First-principles data

r2SCAN+rVV10 gives CoKO₂ in P4/nmm (remark: not the ground state) a largest local spin magnetic moment μ_spin of 2.802 μB. PBEsol+SOC gives Zn₃Cd₂CuO₆ in R3 a largest local spin magnetic moment μ_spin of 0.553 μB and a largest absolute orbital contribution to an atom's magnetic moment of 0.120 μB. HSE06 predicts that PbCoRuO₆ in P312 has a largest local spin magnetic moment μ_spin of 1.774 μB. LDA gives Ba₂FeTaO₆ (barium iron tantalate) in Fm3̄m (remark: not the ground state) a largest local spin magnetic moment μ_spin of 3.883 μB. HISS predicts that MnNa₂GeS₄ in I4̄ has a largest local spin magnetic moment μ_spin of 4.505 μB. PBEsol predicts that AuMoFr₂I₆ in Fm3̄m has a largest local spin magnetic moment μ_spin of 2.390 μB. HSE06 predicts that IrBaSiO₆ in P312 (+2% uniaxial strain along [11-20]) has a largest local spin magnetic moment μ_spin of 1.354 μB, a strain energy of 2.947 meV atom⁻¹ and a tension-positive uniaxial stress of 3.492 GPa. HSE12 predicts that copper molybdate-III (remark: not the ground state) has a largest local spin magnetic moment μ_spin of 0.801 μB. HSE06 gives FeLiO₆Cl in P312 a largest local spin magnetic moment μ_spin of 1.798 μB. r²SCAN predicts that PbMnO₃ in R3̄ has a largest local spin magnetic moment μ_spin of 2.593 μB. HSE06+SOC gives VPt2S5Se in P3m1 a largest local spin magnetic moment μ_spin of 1.358 μB and a largest absolute orbital contribution to an atom's magnetic moment of 0.016 μB. r²SCAN gives FeMnSi₈ in Cmmm (remark: doubtful) a largest local spin magnetic moment μ_spin of 1.404 μB. SOGGA11 gives Mo₂CaO₄ in I4₁/amd (+3.6% uniaxial strain along [100], other dimensions held) a largest local spin magnetic moment μ_spin of 1.309 μB, a strain energy of 13.57 meV atom⁻¹ and a tension-positive uniaxial stress of 10.96 GPa. r2SCAN+rVV10 gives Ba2SrMn2O8 in R-3m (+0.75% biaxial strain in the (0001) plane) a largest local spin magnetic moment μ_spin of 1.537 μB, a strain energy of 0.732 meV atom⁻¹ and a mean in-plane stress (negative in compression) of 1.034 GPa. r²SCAN predicts that In₂Cu₂Co in P3m1 (at 8 GPa) (remark: doubtful) has a largest local spin magnetic moment μ_spin of 1.432 μB. PBEsol predicts that BiOsBa₂O₆ in R3̄ (+1.5% uniaxial strain along [1-100], other dimensions held) (remark: not the ground state) has a largest local spin magnetic moment μ_spin of 1.505 μB, a strain energy of 1.974 meV atom⁻¹ and a tension-positive uniaxial stress of 2.830 GPa.